{"compound": "diamond cubic silicon", "system": "Va_Si defect, charge +1, spin 1/2, about D2d symmetry, nucleus: Si with 4 Si at 2.35 to 2.41 Å, 3.95 Å from the atom with the most spin, mean of 4 alike", "method": "PBEsol on HSE06 geometries", "remark": "the ground state is unsure; may not be the lowest state of this charge; not fully relaxed; not the lowest state that a search found", "site spin magnetisation (Voronoi-cell integration) [electrons]": 0.006}